Within ωB97X-D3(BJ), gaseous Fe(CO)3(NCMe)⁻ (doublet, rearranged, anion of: (acetonitrile)tricarbonyliron) is found to have a zero-point energy of 1.939 eV. Within ωB97X-D3(BJ), gaseous Sn(OEt)4 (name: tetraethoxotin) is found to have a zero-point energy of 7.698 eV. gaseous GaCl2(hfac) (name: dichloro(hexafluoroacetylacetonato)gallium) was studied in ωB97X-D3(BJ), where its zero-point energy equals 1.943 eV. Within ωB97X-D3(BJ), gaseous ScEt3⁺ (doublet, cation of: triethylscandium) is found to have a zero-point energy of 5.121 eV.